First-principles data

| Formula | Space group | System | Method | Result |
|---|---|---|---|---|
| AgMg2InTe4 | I-42m | F on Te's site, in the growth that favours it most | r²SCAN+rVV10 with HSE06 band edges | defect formation energy at the valence band maximum (q = +1) 1.00 eV; defect formation energy at the valence band maximum (q = 0) 2.10 eV; defect formation energy at the valence band maximum (q = -1) 3.26 eV |
| wolframite-type gallium tantalate | - | (0 1 0) surface, terminated by 2 O, with Ga beneath, from the bulk band edges | hybrid DFT (HSE06) | ionisation energy 8.5 eV |